Computed values

crystal; symmetry; method; result
wurtzite LiBr; P63mc; DFT (r2SCAN); "mean atoms-in-molecules (AIM) basin volume for Li 3.9 Å^3; mean atoms-in-molecules (AIM) basin volume for Br 45.8 Å^3"
AgLa2Ni4Sn3; No. 115; DFT (r2SCAN); "mean atoms-in-molecules (AIM) basin volume for La 22.3 Å^3; mean atoms-in-molecules (AIM) basin volume for Ni 16.5 Å^3; mean atoms-in-molecules (AIM) basin volume for Ag 20.2 Å^3; mean atoms-in-molecules (AIM) basin volume for Sn 23.0 Å^3"
BeGa2I4; No. 8; r2SCAN+rVV10; "mean atoms-in-molecules (AIM) basin volume for Be 2.7 Å^3; mean atoms-in-molecules (AIM) basin volume for Ga 25.8 Å^3; mean atoms-in-molecules (AIM) basin volume for I 46.1 Å^3"
PtS; P42/mmc; DFT (r2SCAN); "mean atoms-in-molecules (AIM) basin volume for Pt 20.5 Å^3; mean atoms-in-molecules (AIM) basin volume for S 16.8 Å^3"
EuKPS4; No. 62; r2SCAN+rVV10; "mean atoms-in-molecules (AIM) basin volume for K 22.0 Å^3; mean atoms-in-molecules (AIM) basin volume for Eu 19.8 Å^3; mean atoms-in-molecules (AIM) basin volume for P 9.8 Å^3; mean atoms-in-molecules (AIM) basin volume for S 30.9 Å^3"
C3Ge3Sc2W4; No. 15; DFT (r2SCAN); "mean atoms-in-molecules (AIM) basin volume for Sc 9.8 Å^3; mean atoms-in-molecules (AIM) basin volume for W 14.2 Å^3; mean atoms-in-molecules (AIM) basin volume for Ge 19.6 Å^3; mean atoms-in-molecules (AIM) basin volume for C 10.8 Å^3"
Al2Pt7Sn; No. 139; DFT (r2SCAN); "mean atoms-in-molecules (AIM) basin volume for Pt 20.0 Å^3; mean atoms-in-molecules (AIM) basin volume for Al 4.2 Å^3; mean atoms-in-molecules (AIM) basin volume for Sn 13.7 Å^3"
Br2PaSe; No. 11; r2SCAN+rVV10; "mean atoms-in-molecules (AIM) basin volume for Pa 21.4 Å^3; mean atoms-in-molecules (AIM) basin volume for Se 36.5 Å^3; mean atoms-in-molecules (AIM) basin volume for Br 39.3 Å^3"
Ba3MoO6; P21/c; DFT (r2SCAN); "mean atoms-in-molecules (AIM) basin volume for Ba 23.7 Å^3; mean atoms-in-molecules (AIM) basin volume for Mo 8.5 Å^3; mean atoms-in-molecules (AIM) basin volume for O 14.9 Å^3"
Ti5Ta5P6; Amm2; DFT (r2SCAN); "mean atoms-in-molecules (AIM) basin volume for Ti 9.6 Å^3; mean atoms-in-molecules (AIM) basin volume for Ta 15.4 Å^3; mean atoms-in-molecules (AIM) basin volume for P 17.9 Å^3"
CaPd2Pt3; P6/mmm; DFT (r2SCAN); "mean atoms-in-molecules (AIM) basin volume for Ca 13.4 Å^3; mean atoms-in-molecules (AIM) basin volume for Pd 17.0 Å^3; mean atoms-in-molecules (AIM) basin volume for Pt 20.2 Å^3"
La2GeS5; Pbam; DFT (r2SCAN); "mean atoms-in-molecules (AIM) basin volume for La 19.9 Å^3; mean atoms-in-molecules (AIM) basin volume for Ge 12.4 Å^3; mean atoms-in-molecules (AIM) basin volume for S 24.5 Å^3"
CuNbPd6; No. 123; DFT (r2SCAN); "mean atoms-in-molecules (AIM) basin volume for Nb 12.4 Å^3; mean atoms-in-molecules (AIM) basin volume for Pd 15.6 Å^3; mean atoms-in-molecules (AIM) basin volume for Cu 11.7 Å^3"
C15Dy12Mn5; No. 189; DFT (r2SCAN); "mean atoms-in-molecules (AIM) basin volume for Dy 15.9 Å^3; mean atoms-in-molecules (AIM) basin volume for Mn 14.5 Å^3; mean atoms-in-molecules (AIM) basin volume for C 14.4 Å^3"
Ba2Cu(PO4)2; C2/m; DFT (r2SCAN); "mean atoms-in-molecules (AIM) basin volume for Ba 24.7 Å^3; mean atoms-in-molecules (AIM) basin volume for Cu 13.6 Å^3; mean atoms-in-molecules (AIM) basin volume for P 2.9 Å^3; mean atoms-in-molecules (AIM) basin volume for O 16.2 Å^3"
CeCs4F7; No. 12; r2SCAN+U; "mean atoms-in-molecules (AIM) basin volume for Cs 36.7 Å^3; mean atoms-in-molecules (AIM) basin volume for Ce 18.3 Å^3; mean atoms-in-molecules (AIM) basin volume for F 18.7 Å^3"
AgF4Hg; No. 140; DFT (r2SCAN); "mean atoms-in-molecules (AIM) basin volume for Ag 15.7 Å^3; mean atoms-in-molecules (AIM) basin volume for Hg 16.8 Å^3; mean atoms-in-molecules (AIM) basin volume for F 12.9 Å^3"
AcCe2Rb3Se6; No. 12; r2SCAN+rVV10; "mean atoms-in-molecules (AIM) basin volume for Rb 29.2 Å^3; mean atoms-in-molecules (AIM) basin volume for Ce 21.8 Å^3; mean atoms-in-molecules (AIM) basin volume for Ac 26.0 Å^3; mean atoms-in-molecules (AIM) basin volume for Se 41.6 Å^3"
C10H7BF2N2O2; No. 2; r2SCAN+rVV10; "mean atoms-in-molecules (AIM) basin volume for C 9.8 Å^3; mean atoms-in-molecules (AIM) basin volume for H 6.0 Å^3; mean atoms-in-molecules (AIM) basin volume for B 1.1 Å^3; mean atoms-in-molecules (AIM) basin volume for O 14.4 Å^3; mean atoms-in-molecules (AIM) basin volume for N 13.9 Å^3; mean atoms-in-molecules (AIM) basin volume for F 16.6 Å^3"
Au11Pd10Sn3; No. 99; DFT (r2SCAN); "mean atoms-in-molecules (AIM) basin volume for Pd 16.1 Å^3; mean atoms-in-molecules (AIM) basin volume for Au 17.5 Å^3; mean atoms-in-molecules (AIM) basin volume for Sn 15.7 Å^3"
InNi5Y12; No. 71; DFT (r2SCAN); "mean atoms-in-molecules (AIM) basin volume for Y 21.7 Å^3; mean atoms-in-molecules (AIM) basin volume for Ni 28.1 Å^3; mean atoms-in-molecules (AIM) basin volume for In 46.6 Å^3"
Bi6LaO20P4; No. 2; DFT (r2SCAN); "mean atoms-in-molecules (AIM) basin volume for La 17.9 Å^3; mean atoms-in-molecules (AIM) basin volume for Bi 18.9 Å^3; mean atoms-in-molecules (AIM) basin volume for P 2.8 Å^3; mean atoms-in-molecules (AIM) basin volume for O 14.5 Å^3"
Ag5Ga; No. 12; DFT (r2SCAN); "mean atoms-in-molecules (AIM) basin volume for Ag 17.3 Å^3; mean atoms-in-molecules (AIM) basin volume for Ga 15.7 Å^3"
AgCu2La2; No. 65; DFT (r2SCAN); "mean atoms-in-molecules (AIM) basin volume for La 23.8 Å^3; mean atoms-in-molecules (AIM) basin volume for Cu 19.6 Å^3; mean atoms-in-molecules (AIM) basin volume for Ag 29.5 Å^3"